Computed values

clean (110)-oriented InP surface, Ru atom (in O3Ru; bonded to 3 O, and to In of the surface) of reacted RuO4 (split into O3Ru (on In and P) and O (on In and P)), coverage 0.68 per nm²
functional: r²SCAN ΔSCF on r²SCAN+rVV10 geometries
remark: its lab check passed, but had no case like this; its calibration, in a metal, may not carry over; other products may be lower; less sure, as electrons probably drifted into a level that the hole pulls down; less sure for a transition metal in a compound
core-level Ru 3d5/2 binding energy (from the vacuum level of the adsorbate-free surface, calibrated to one measured line): 286.14 eV

Sc at the Σ5 (001) twist grain boundary in bcc Mo, substituting for Mo, 1.01 solute atoms per nm²
functional: PBEsol + Landauer transport
remark: the same calculation in r2SCAN missed its lab check on pure metals' clean boundaries; may not be converged
specific resistance added to the clean boundary's: 0.020 fΩ m²
specific resistance: 1.09 fΩ m²
mean electron reflection probability: 58.1 %
Landauer conductance per area: 0.5330 ×10¹⁵ S/m²

Al2O3 on Al0.25Ga0.75N(0001), Ga atom (bonded to 3 N at 1.93 to 1.95 Å and 1 O at 1.94 Å; bonded to the added O; 1.6 Å into the Al0.25Ga0.75N from the interface at the N face (000-1) of Al0.25Ga0.75N) at an N dangling bond (backed by two Ga and one Al) with O in place of the N (charge 0; 1.2 Å into the Al0.25Ga0.75N from the interface at the N face (000-1) of Al0.25Ga0.75N) in a stack
functional: PBEsol ΔSCF on HSE06 geometries
remark: atoms' shifts narrowly missed their lab check; one small model of the interface; the glass has partly ordered
core-level Ga 2p binding-energy shift (relative to the mean line inside the Al0.25Ga0.75N without the defect): 0.32 eV
initial-state part of the Ga 2p shift (relative to the mean line inside the Al0.25Ga0.75N without the defect): 0.14 eV
final-state (screening) part of the Ga 2p shift (relative to the mean line inside the Al0.25Ga0.75N without the defect): 0.18 eV

glassy MgSiO3, reaction Mg-O + NH3 → Mg-NH2 + H-O of one molecule with one Mg-O bond, at one 2.09 Å bond picked as typical, with the attacked Mg bonded to 5 O, and the leaving O to 1 Si and 3 Mg at angles of 91°, 95° and 104° to the bond
functional: transition-state theory on r²SCAN+rVV10
remark: not checked against measurements; a learned potential made the glass; other bonds change too; may be several orders of magnitude too high; the search is unsure in glasses with a metal; includes the molecule's move from another atom, where it may react more easily; rough, as the saddle's unstable mode wasn't resolved; a higher saddle may lie on the way; no tunnelling or back reaction
log10 of the rate constant in s⁻¹ (once the molecule is beside the bond, 25 °C): 3.9

(11-20)-oriented 4H-SiC with its surface capped by H atoms, reaction AlCH3(g) + H* → AlH(CH3)* (insertion in a surface bond) at a surface Si atom, 1.07 nm² cell
functional: r²SCAN+rVV10
change in the cell's outward dipole (at the transition state, from the surface before the step): 0.13 e Å
change in the cell's outward dipole (with the products adsorbed, from the surface before the step): -0.02 e Å

O vacancy with Mg in place of Hf beside it near the interface of amorphous HfO2 on amorphous In2O3, 0.6 Å into the amorphous In2O3 from interface 1
functional: HSE06
remark: one site in one model
net spin moment (charge state +2): 0.00 μB

zircon-type hafnium silicate, titanium-for-hafnium substitution paired with an oxygen-site vacancy, charge -1, spin 1/2, about Cs symmetry, nucleus: O with 1 Si at 1.62 Å, 1 Hf at 2.09 Å and 1 Ti at 2.24 Å, 2.24 Å from the atom with the most spin, mean of 2 alike
functional: DD-PBE0 on HSE06 geometries
isotropic ¹⁷O hyperfine coupling a: 1.62 MHz
axial ¹⁷O hyperfine coupling b (A∥ = a + 2b): -0.70 MHz
quadrupole coupling eQVzz/h of ¹⁷O: -2.78 MHz
net spin on the atom (in its Voronoi cell): 0.002 electrons

clean Ge(001)-(2×1) under −3.0% biaxial strain, neutral Ga atom on Ge's site, 1.20 nm² cell
functional: r²SCAN+rVV10
remark: this method missed its lab check
segregation energy from the ninth atomic layer to the top atomic layer (negative if favourable): -0.37 eV
segregation energy from the ninth atomic layer to the second atomic layer (negative if favourable): 0.02 eV
segregation energy from the ninth atomic layer to the third atomic layer (between the dimer rows) (negative if favourable): -0.11 eV
segregation energy from the ninth atomic layer to the third atomic layer (under a dimer row) (negative if favourable): -0.04 eV
segregation energy from the ninth atomic layer to the fourth atomic layer (between the dimer rows) (negative if favourable): -0.05 eV
segregation energy from the ninth atomic layer to the fourth atomic layer (under a dimer row) (negative if favourable): 0.06 eV

Si-Si bond-breaking attack of OH⁻(aq) on the SiH(SiH3)2-SiH3 cluster model of silicon, 3 further explicit waters, etchant at 1 mol/L, associative path
functional: ωB97M-V/C-PCM//B3LYP-D4
remark: this method missed its lab check
Gibbs energy of the product complex relative to the separated reactants (25 °C): -50.8 kJ/mol

C* on Al-terminated D023-ZrAl3(110), 1.47 nm² cell
functional: r²SCAN+rVV10//rev-vdW-DF2
remark: not checked against measurements; lies above a mixture of thinner and denser layers in rev-vdW-DF2
mean formation energy per adsorbate (2.0 per nm², against CH4(g) and H2(g)): 2.25 eV

solution-phase oxidation of the Ge-Ge linkage of GeH2(OH)-GeH3 (a molecular cluster representing germanium) by H2O2 together with F⁻ in water, 3 further explicit waters, etchant at 1 mol/L, its parts already together, one-step oxidation
functional: ωB97M-V/SMD//B3LYP-D4
remark: this method missed its lab check; the change with temperature is unreliable; ωB97M-V's barriers for Ge and SiGe are far above those from measured etch rates
Gibbs energy barrier at 80 °C (largest rise from the reactants or any minimum reached first): 142.8 kJ/mol
log10 of the Eyring rate per bond in s⁻¹ (80 °C, 1 mol/L of preassociated etchant): -8.3

bare monoclinic ZrO2(-111) substrate, ordered monolayer of the thiol C11H25NS (R-SH → RS* + H*, R = 11-aminoundecyl, H* on a surface anion), 4.51 molecules per nm², 2 per cell
functional: rev-vdW-DF2
remark: protons moved, so the layer isn't quite the equation's product
number of gauche bonds in the tails: 0 per cell
mean number of bonds to the surface: 1 per molecule
mean bond length from the molecule's S to the surface's Zr: 2.78 Å

β-Si3N4(0001) with 6.0 NH2 and 6.0 NH per nm², etch step (*N)2(*NH)Si(CF3) + H2O(g) → (*N)2(*NH)Si(OH) + CHF3(g) (H2O replacing CF3), 1.50 nm² cell
functional: HSE06-D3(BJ)//r²SCAN+rVV10
remark: not checked against measurements
adsorption energy before reaction (negative if bound): -0.47 eV
reaction energy (from the separated reactants to the separated products): -1.56 eV

one Zn adatom on H/Ge(100)-(2×1) with H–Ge–Ge–H dimers
functional: r²SCAN+rVV10
distance to the nearest H atom (at the easiest hop's saddle): 2.59 Å
height above the clean surface's outermost atom (at the easiest hop's saddle): 1.32 Å
Bader charge (at the easiest hop's saddle): 0.04 e
magnitude of its Hirshfeld spin moment (at the easiest hop's saddle): 0.00 μB

chlorine substituting for oxygen in amorphous indium gallium zinc oxide (In:Ga:Zn = 2:1:1), at an O site originally bonded to In at 2.10 Å, In at 2.17 Å, In at 2.19 Å, In at 2.38 Å
functional: HISS
remark: a learned potential made the glass; not checked against measurements; one site in one model; may include the glass's own relaxation
Fermi level, counted upwards from the conduction band minimum, at which the ion takes two electrons and parts into a neutral O vacancy and a distant ion (charge +1): 0.42 eV

cubic boron phosphide in No. 216, in tension along [100], other stresses relaxed
functional: r2SCAN
volume change (at 1% tensile strain): 0.7 %
volume change (at 2.5% tensile strain): 1.7 %
volume change (at 5% tensile strain): 3.6 %
volume change (at 7.5% tensile strain): 5.6 %
volume change (at 10% tensile strain): 7.7 %
volume change (at 12.5% tensile strain): 9.9 %

amorphous In-Ga oxide (In:Ga = 1:2), O atom (bonded to 2 In and 1 Ga; 2.49 Å from the defect) at an O vacancy (charge +2; the missing O was bonded to 3 In and 1 Ga; nearest metals Ga at 2.3 Å, In at 2.3 Å, In at 2.4 Å, In at 2.7 Å and Ga at 2.9 Å)
functional: r2SCAN
remark: not checked against measurements; a learned potential made the glass; without the cell's charged background, about 0.2 eV higher per unit of positive charge; with the core hole its sign may differ
initial-state O 1s binding-energy shift (relative to its element's mean in the defect-free film): -0.16 eV
initial-state O 1s binding-energy shift (relative to the same atom without the defect): 0.26 eV

cubic intermetallic OsAl in No. 221, tin diffusion via vacancies, on Al's site, paired with a vacancy of Al, rich limits set by the pure elements or spontaneous vacancies, ignoring other compounds
functional: optB86b-vdW on r²SCAN geometries
remark: the same calculation in r2SCAN missed its lab check; an upper bound; diffusion in real samples may be far faster
activation energy of diffusion with equilibrium vacancies (Os-rich): 5.58 eV
activation energy of diffusion with equilibrium vacancies (Al-rich): 6.32 eV

Ti2AlC in P63/mmc, P trapped at a vacancy of Ti, P next to 5 Ti and 7 Al, one Al atom moved from its own site to a site of Ti
functional: RPBE on rescaled r²SCAN geometries
remark: not checked against measurements; the lone vacancy reconstructs, with one Al atom moved from its own site to a site of Ti
binding energy of interstitial P to the vacancy (positive if they attract, without zero-point energy): 2.70 eV
binding energy of interstitial P to the vacancy (positive if they attract, with zero-point energy from r2SCAN): 2.73 eV

bare Al(111), ordered monolayer of the phosphonic acid C11H23O3P (R-PO(OH)2 → RPO3H* + ½ H2, R = undec-10-enyl)
functional: optB88-vdW on rev-vdW-DF2 geometries
remark: not checked against measurements; a thicker slab binds a little more weakly; a small difference, which magnifies errors
reaction energy per added molecule (on going from 3.63 to 4.15 per nm², negative if favourable): -3.5 eV
reaction energy per added molecule (on going from 4.15 to 4.84 per nm², negative if favourable): -3.6 eV

cubic rhodium in No. 225, (111) cleavage with Pt replacing Rh atoms at the fracture plane, 4.0 Pt per nm² or 1 per 4 primitive cells of the plane, neutral cell, cut between atomic planes 2.19 Å apart
functional: r2SCAN
remark: r2SCAN probably overstates the clean faces' magnetism
rigid separation energy (rigidly separated, far apart): 4.349 J/m²

underdense amorphous InGaZnO4 of density 5.53 g/cm³, Zn atom (neighbours O at 1.94 and 2.02 Å; H at 1.58 Å; nearest metal Ga at 2.72 Å; 1.58 Å from the defect) at an O vacancy with one H 2.3 Å away (charge 0; as H on metal; the missing O was bonded to 1 Ga and 2 Zn; the metals nearest to the vacant site are Ga at 1.6 Å, Zn at 2.0 Å, Zn at 2.7 Å, Ga at 3.0 Å and Ga at 3.7 Å)
functional: r2SCAN
remark: a learned potential made the glass; the structure isn't a minimum in HSE06; it may ionize in a larger cell; this form is never the stable one in HSE06
net s spin on the atom (in its PAW sphere): -0.003 electrons
net p spin on the atom (in its PAW sphere): 0.040 electrons
net d spin on the atom (in its PAW sphere): 0.026 electrons

α-alumina, carbon-for-oxygen substitution paired with a silicon-for-aluminum substitution, charge +1, spin 1, about C1 symmetry, nucleus: Si with 5 O at 1.78 to 1.92 Å and 1 C at 1.83 Å, part of the defect, 1.83 Å from the atom with the most spin
functional: PBEsol on HSE06 geometries
net spin on the atom (in its Voronoi cell): 0.009 electrons

clean (001) face of TiSi2 in the C54 structure, C atom (in C3H9Si; bonded to 3 H and Si; one of 2 alike) of reacted SiMe3F (split into C3H9Si (on Si and Ti) and F (on Ti)), coverage 0.64 per nm²
functional: r²SCAN ΔSCF on r²SCAN+rVV10 geometries
remark: not checked against measurements; the thin slab distorts; the surface is metastable, as it has a lower form; other products may be lower
core-level C 1s binding-energy shift (relative to C bonded to 3 H and Si in gaseous SiMe3F, after adding the adsorbate-free surface's work function): -1.93 eV
initial-state part of the C 1s shift (relative to C bonded to 3 H and Si in gaseous SiMe3F, after adding the adsorbate-free surface's work function): 0.20 eV
final-state (screening) part of the C 1s shift (relative to C bonded to 3 H and Si in gaseous SiMe3F, after adding the adsorbate-free surface's work function): -2.13 eV

interstitial carbon close to the interface of SiO2 with the (11-20) face of 4H-SiC, 4.6 Å into the amorphous SiO2 from interface 2, bonded to 1 O + 1 Si at charge +2, bonded to 1 O + 2 Si at charge -2
functional: HSE06
remark: one site in one model; shallow levels aren't counted; includes a wider rearrangement of the stack; its rebonding leaves an atom further out short of a bond
stable charge with the Fermi level at the VBM of 4H-SiC: 2 e
stable charge with the Fermi level at the CBM of 4H-SiC: -1 e

Si(100)-(2×1):H with one H on each dimer atom, etch step (*Si)2(*SiH)SiF + HF(g) + H2O(g) → (*Si)2SiF2 + *SiH2 + H2O(g) (HF breaking the Si-Si dimer bond, with H2O as the proton's relay), 1.18 nm² cell
functional: transition-state theory on ωB97M-V//r²SCAN+rVV10 with a CCSD(T) cluster correction
remark: r2SCAN+rVV10 missed its lab check on barriers
log10 of the rate constant of crossing the barrier in s⁻¹ (from the adsorbed state, 25 °C): -10.1
log10 of the rate constant of crossing the barrier in s⁻¹ (from the adsorbed state, 250 °C): -0.9

GaSe-type Ga2SSe bilayer in AbbA BaaB stacking with the layers facing each other through their S planes, each layer S-Ga-Ga-Se from the interface outward, sites lettered from the bottom, anions in capitals
functional: rev-vdW-DF2
remark: not checked against measurements
interlayer shear mode of rigid layers: 14.1 cm-1
interlayer breathing mode of rigid layers: 28.0 cm-1

amorphous Ga-Zn oxide (Ga:Zn = 1:5), O atom (bonded to 4 Zn; 2.72 Å from the defect) at interstitial H (charge -1; as a hydroxyl; nearest metals Zn at 2.3 Å, Zn at 2.3 Å, Zn at 2.4 Å, Zn at 2.6 Å and Zn at 2.9 Å)
functional: r2SCAN
remark: not checked against measurements; a learned potential made the glass; it may ionize in a larger cell; metals trap two of the electrons, and in HSE06 such forms are almost never as stable as charge +1; includes a lasting rearrangement of the glass; without the cell's charged background, about 0.2 eV higher per unit of positive charge; with the core hole its sign may differ
initial-state O 1s binding-energy shift (relative to its element's mean in the defect-free film): 0.13 eV
initial-state O 1s binding-energy shift (relative to the same atom without the defect): 0.14 eV

CH3OH coadsorbed with EtCp on Ir(211) (EtCp preadsorbed at 1.6 nm⁻²), 1.82 nm² cell
functional: RPBE//rev-vdW-DF2
remark: the same calculation in rev-vdW-DF2 missed its lab check on clean surfaces
adsorption energy (negative if bound): -0.07 eV

reaction HCl* → Cl* + H* on Ni-terminated δ-Ni2Si(100) (axes b < a < c) precovered with 5.7 Cl per nm², 1.05 nm² cell
functional: optB88-vdW//rev-vdW-DF2
remark: the same calculation in rev-vdW-DF2 missed its lab check on clean surfaces' barriers; an adsorbed state may be short-lived
activation barrier from the adsorbed reactant: 0.40 eV

free-standing (111) slab of monoclinic (P21/c) Hf0.5Zr0.5O2 with 6 cation layers, Hf and Zr in alternate planes, bare, doped with 2 Gd for Hf and 1 O vacancy per 49 Å² cell, dopants in the second cation layer
functional: LDA on r²SCAN+rVV10 geometries
remark: the same calculation in r2SCAN+rVV10 missed its lab check
segregation energy from the film's middle (negative if favorable): -0.594 eV per Gd

reaction of SiH3-OH with HF in water that breaks the Si-O bond, 3 further explicit waters, etchant at 1 mol/L, associative path
functional: ωB97M-V/C-PCM//B3LYP-D4
remark: this method missed its lab check
log10 of the Eyring rate per bond in s⁻¹ (25 °C, 1 mol/L of etchant): 1.9